| Formula | Space group | Theory | Result |
|---|---|---|---|
| FrBaF3 | R3c | GGA-PBEsol | modulus of rigidity (Hill average) 9.61 GPa; polycrystalline Young's modulus (Hill) 26.26 GPa; elastic modulus C$_{11}$ 55.96 GPa; elastic modulus C$_{12}$ 33.95 GPa; elastic modulus C$_{13}$ 25.59 GPa; elastic modulus C$_{33}$ 32.43 GPa |
| ordered GaAs$_{0.5}$Sb$_{0.5}$ | Pmm2 | GGA-PBEsol | modulus of rigidity (Hill average) 35.42 GPa; polycrystalline Young's modulus (Hill) 88.49 GPa; Poisson's ratio (Voigt–Reuss–Hill average) 0.249; Vickers hardness (empirical model) 5.348 GPa; longitudinal wave speed c$_L$ in a polycrystal 4.405 km s⁻¹; speed of sound (shear waves, polycrystal) 2.546 km s⁻¹ |